formula	space group	system	method	remark	result
β-Si$_3$N$_4$	-	O-Al pair (O$_{N}$–Al$_{Si}$), N site type: 3 × Si at mean 1.73 Å, spin polarization 1 μB at q = -1 and 0 μB at q = -2	hybrid DFT (HSE06)	one charge is never the lowest (negative U); the pair isn't bound at some charges; such energies were too low in their lab check	vertical transition energy for radiative electron capture, initial charge state -1 0.28 eV; vertical absorption energy for exciting an electron from the defect at charge -2 to the conduction band 2.90 eV; vertical emission energy for recombination of a valence band hole with the defect in charge state -2 2.87 eV; optical ionization energy (vertical) for hole detrapping from charge -1 5.48 eV
baddeleyite (ZrO$_2$)	-	Ba-on-Zr substitution (Ba$_{Zr}$), total magnetization (μB): 1 for q = -1, 0 for q = -2	DD-r²SCAN	one charge is never the lowest (negative U); such values missed their lab check	vertical transition energy for radiative electron capture, initial charge state -1 2.47 eV; vertical absorption energy for exciting an electron from the defect at charge -2 to the conduction band 5.44 eV
hafnium zirconium oxide (HfZrO$_4$)	No. 7	Ag-on-Hf substitution (Ag$_{Hf}$), total magnetization (μB): 1 for q = 0, 0 for q = -1	DD-r²SCAN	such values missed their lab check	vertical transition energy for radiative electron capture, initial charge state 0 3.49 eV; vertical absorption energy for exciting an electron from the defect at charge -1 to the conduction band 5.81 eV
monoclinic HfO$_2$	-	H-Nb pair (H$_{i}$–Nb$_{Hf}$), total magnetic moment 1 μB for q = -1 and 2 μB for q = -2, metastable configuration at q = -1	hybrid DFT (HSE06)	the pair isn't bound at some charges; the host also self-traps holes; such energies were too low in their lab check	vertical emission energy for recombination of a valence band hole with the defect in charge state -2 3.77 eV; optical ionization energy (vertical) for hole detrapping from charge -1 5.70 eV